Calculated properties

Task: estimate the HISS result for a Si dangling bond backed by two O and one Si near the SiO2/Si(001) interface (model 2) (0.9 Å into the amorphous SiO2 from interface 1, total charge 0, reaction: Si-H + H2O → Si-OH + H2) (remark: one path at one site in one model; the products have a lower arrangement; not checked against measurements).
Answer: energy of the final state relative to the neutral passivated site alone and H2O in the gas -0.03 eV

Q: What does RPBE give for a threefold-coordinated As with a dangling bond, bonded to one As, one Ga and one In, near the interface of Al2O3 on the As-terminated In0.5Ga0.5As(001) surface (1.3 Å into the In0.5Ga0.5As from interface 1, the upper As-terminated (001) face of In0.5Ga0.5As against Al2O3, total charge 0, reaction: As-H + H2O → As-OH + H2) (remark: one path at one site in one model; an end point may not be fully relaxed; the path dips below its end; not checked against measurements)?
A: The energy of the final state relative to the neutral passivated site alone and H2O in the gas is 0.54 eV.